Simulation summary

PBEsol predicts that W2Ru3Ag3 (space group Amm2) (on the lattice of W2Ru3Ir3) has a room-temperature resistivity of 37.7 μΩ cm. PBEsol+U predicts that GaCo2LiO4 (space group I-42m) has a calculated minimum direct energy gap of 1.936 eV. HSE06 gives Be4SO7 (space group F-43m) a calculated bandgap energy of 2.67 eV. HSE06 gives GaInCu2S4 (space group I-4) a calculated bandgap energy of 1.71 eV.